Calculated properties

Q: What does r2SCAN+SOC give for SnPt<sub>2</sub>STe<sub>3</sub>Se<sub>2</sub> (Cm)?
A: The density of states within about 0.4 eV of the Fermi level is 0.211 states/eV per atom.

Task: estimate the DFT (LDA) result for PdCuTe<sub>4</sub> (P2/m).
Answer: density of states within about 0.4 eV of the Fermi level 0.535 states/eV per atom

Task: estimate the r2SCAN+rVV10 result for Pd13Al9 (P-3m1).
Answer: density of states within about 0.4 eV of the Fermi level 0.296 states/eV per atom

Task: estimate the r2SCAN+SOC result for LaIr<sub>2</sub>GeP (P4/nmm).
Answer: density of states within about 0.4 eV of the Fermi level 0.495 states/eV per atom

Q: What does r2SCAN+D3(BJ)-ATM give for neutral interstitial hydrogen in Nb<sub>2</sub>Te (P4/nmm) (24-atom host supercell)?
A: The density of states within about 0.4 eV of the Fermi level is 0.615 states/eV per atom.

Task: estimate the DFT-r2SCAN result for a substitutional tellurium impurity at the selenium site in ordered PdSe<sub>0.5</sub>S<sub>1.5</sub> (P2<sub>1</sub>) (1-in-4 replacement).
Answer: density of states within about 0.4 eV of the Fermi level 0.133 states/eV per atom

Q: What does BEEF-vdW give for Zr6InAl (P4/mmm)?
A: The density of states within about 0.4 eV of the Fermi level is 0.946 states/eV per atom.

Q: What does DFT-r2SCAN give for MgCd3Cu6Ga2 (P3m1)?
A: The density of states within about 0.4 eV of the Fermi level is 0.195 states/eV per atom and the energy of mixing from Mg2Cu3Ga and Cd2Cu3Ga in the P63/mmc structure is -6.867 meV/atom.

Task: estimate the DFT (LDA) result for NbFeNiGa (I-4m2).
Answer: density of states within about 0.4 eV of the Fermi level 0.716 states/eV per atom

Task: estimate the DFT-r2SCAN result for a substitutional zirconium impurity at the aluminum site in AlB<sub>2</sub> (P6/mmm) (1-in-18 replacement).
Answer: density of states within about 0.4 eV of the Fermi level 0.104 states/eV per atom

Q: What does vdW-DF-cx give for Ti2FeIr (P4/mmm)?
A: The density of states within about 0.4 eV of the Fermi level is 0.773 states/eV per atom, the spin polarisation near the Fermi level is 31.39 % and the largest spin moment on one atom is 0.893 μB.

Q: What does DFT-PBEsol give for Ga substituting for In (site 2 of 5) in Mg3AgIn12 (P4/mmm) (4.17% Ga)?
A: The density of states within about 0.4 eV of the Fermi level is 0.418 states/eV per atom.